First-principles data

Formula & Space group & Case & Functional & Remark & Result \\
\hline
ZrGaSe & P4/nmm & - & LDA & - & E$_{form}$ -1.05 eV/atom \\
MnNiAl2 & Cmmm & - & r²SCAN & doubtful & Γ-point frequency of the computational cell's topmost phonon branch 348.8 1/cm \\
Zr$_{2}$Nb$_{2}$CoIrSi$_{4}$ & C222 & - & GGA-PBEsol & - & average volume per atom 15.9 Å^3/atom \\
ZrSiCSn & P3m1 & - & GGA-PBEsol & - & E$_{form}$ 0.45 eV/atom \\
ZnPbSn$_{2}$S$_{2}$Se$_{2}$ & P2/m & - & r²SCAN & - & E$_{form}$ -0.44 eV/atom \\
RbPbTlBr$_{6}$ & P312 & -0.75% (11$\bar{2}$0) biaxial strain & r²SCAN & - & average volume per atom 40.2 Å^3/atom \\
BiSbSTeSe & Cm & +2% biaxial (100) strain at constant perpendicular cell length & r2SCAN+D4 & - & energy relative to the unstrained structure 6.033 meV atom⁻¹; mean in-plane stress (negative in compression) 1.505 GPa \\
PbGe$_{3}$Si$_{2}$N$_{8}$ & R$\bar{3}$m & - & PET-OMat-S (machine-learned potential) & - & average volume per atom 10.5 Å^3/atom \\
Zr$_{3}$Se$_{4}$Te$_{2}$ & P$\bar{3}$m1 & - & LDA & - & N(E) within ~0.2 eV of E$_{F}$ 0.226 states/eV per atom \\
InB$_{3}$P$_{4}$ & R3m & 10 GPa & HSE12 & - & N(E) within ~0.2 eV of E$_{F}$ 0.095 states/eV per atom \\
MnReIr$_{10}$ & C2/m & - & HSE & - & E$_{form}$ -0.15 eV/atom \\
Y$_{3}$Tl$_{3}$ZrTe$_{8}$ & R$\bar{3}$m & - & rMS-RPBEl & - & computed minimum vertical band gap 0.416 eV \\